crystal, space group, case, theory, remark, result
AlOs, Pm-3m, "Ta diffusion by exchange with a vacancy, substitutional on the Al site, paired with an Al vacancy, chemical potentials limited by the elemental phases or spontaneous vacancy formation, competing compounds neglected", PBEsol on r2SCAN geometries, the same calculation in r2SCAN missed its lab check; diffusion in real samples may be far faster, "activation energy of diffusion with equilibrium vacancies, Os-rich 7.26 eV; activation energy of diffusion with equilibrium vacancies, Al-rich 7.96 eV"
Re, P63/mmc, "Ga migration by the vacancy mechanism, on Re's site, paired with a vacancy of Re", RPBE on r2SCAN geometries, the same calculation in r2SCAN missed its lab check on differences between solutes, "Ea for diffusion, equilibrium cv 4.56 eV; diffusion activation energy at constant vacancy concentration 1.43 eV"